According to PBEsol, MgGe2Zn2O5 (space group R3m) has a softest optical mode frequency at q = 0 (negative if unstable) of -61.03 cm⁻¹.

According to HSE06, tetragonal AlIr₂HfY (space group I4̄m2, No. 119) (on the lattice of YTiIr2Al) has a softest optical mode frequency at q = 0 (negative if unstable) of 105.0 cm⁻¹.

According to PET-MAD-S 1.6 (machine-learned potential), monoclinic Cs₅H₄F (space group C2/m, No. 12) has a softest optical mode frequency at q = 0 (negative if unstable) of 35.95 cm⁻¹.

At the HSE06 level, RaAuSeF (space group P4/nmm) (-1% biaxial strain in the (110) plane) shows a softest optical mode frequency at q = 0 (negative if unstable) of -57.09 cm⁻¹.

At the SOGGA11 level, WSe3 (space group Pm-3m) (+1.6% biaxial strain in the (001) plane) (remark: doubtful) shows a softest optical mode frequency at q = 0 (negative if unstable) of -66.44 cm⁻¹.

According to PBEsol, trigonal Fr₆Te₂SeS (space group P3, No. 143) has a softest optical mode frequency at q = 0 (negative if unstable) of 33.00 cm⁻¹, an average high-frequency dielectric constant of 4.579 and a polarization-averaged long-wavelength refractive index of 2.140.

At the PBEsol level, monoclinic Zn₂K₃RbAs₂H₂ (space group Pm, No. 6) shows a softest optical mode frequency at q = 0 (negative if unstable) of 47.88 cm⁻¹, an average high-frequency dielectric constant of 5.974 and a polarization-averaged long-wavelength refractive index of 2.444.

According to PBEsol, GeSi6C (space group R3m) (+2.4% uniaxial strain along [1-100], other dimensions held) has a softest optical mode frequency at q = 0 (negative if unstable) of 83.73 cm⁻¹.

According to r2SCAN, CsRbIn2Cl6 (space group Cm) has a softest optical mode frequency at q = 0 (negative if unstable) of 36.10 cm⁻¹, an average high-frequency dielectric constant of 2.601 and a polarization-averaged long-wavelength refractive index of 1.613.

At the PET-OMat-S (machine-learned potential) level, orthorhombic BiCd₆Ba₂Sb (space group Amm2, No. 38) (on the lattice of Ba2In6BiSb) shows a softest optical mode frequency at q = 0 (negative if unstable) of 17.55 cm⁻¹.

At the r2SCAN level, rhombohedral AlGa₄BN₆ (space group R3, No. 146) (+2% uniaxial strain along [0001], other dimensions held) shows a softest optical mode frequency at q = 0 (negative if unstable) of 163.8 cm⁻¹, an average high-frequency dielectric constant of 5.242, a polarization-averaged long-wavelength refractive index of 2.289 and a Δn (ne − no) of 0.088.

At the r2SCAN level, Cd2AlBiO6 (space group R3) shows a softest optical mode frequency at q = 0 (negative if unstable) of 87.02 cm⁻¹.

According to r2SCAN, tetragonal ZnPt₂TiLa (space group I4̄m2, No. 119) (+2.25% biaxial strain in the (100) plane, other dimensions held) has a softest optical mode frequency at q = 0 (negative if unstable) of 70.33 cm⁻¹.

At the PBEsol level, tetragonal In₆Ir (space group P4/mmm, No. 123) (+1.5% biaxial strain in the (110) plane) shows a softest optical mode frequency at q = 0 (negative if unstable) of 24.57 cm⁻¹.

According to PBEsol, tetra-auricupride (CuAu) (+2% uniaxial strain along [100], other dimensions held) has a softest optical mode frequency at q = 0 (negative if unstable) of 135.3 cm⁻¹.

At the SevenNet-l3i5 (machine-learned potential) level, tetragonal ZnMgLa₂N (space group P4/mmm, No. 123) (at 1.5 GPa) shows a softest optical mode frequency at q = 0 (negative if unstable) of 21.18 cm⁻¹.